* methylated amorphous SiO2 (a model of SiOCH), with 2.8 Si-CH3 and 1.4 OH per nm², RuO4 adsorbed on a full inhibitor layer of pivalic acid (bound by tBuCOOH + OH* → C5H9O2* + H2O; 0.7 per nm²), 1.45 nm² cell, gas at 10 Pa: transition-state theory on r2SCAN+rVV10 (remark: not checked against measurements; one patch of a glass that a learned potential made; the slab may have a lower form; with estimated vibrations) log10 of the equilibrium site occupancy (fraction of sites) by the intact molecule at 250 °C, neglecting reactions -6.3